Simulation summary

HISS gives oxygen interstitial near the heterointerface of an amorphous Al2O3 film on amorphous InGaZnO4 (1.5 Å into the amorphous InGaZnO4 from interface 2, bonded to 1 In + 2 O at charge +2, bonded to 1 Al + 1 Ga + 1 In + 1 Zn at charge -2) (remark: one site in one model; not converged with the cell's size; the same calculation in HSE06 missed its lab check) a (+2/+1) charge transition level above the VBM of amorphous InGaZnO4 of 1.18 eV.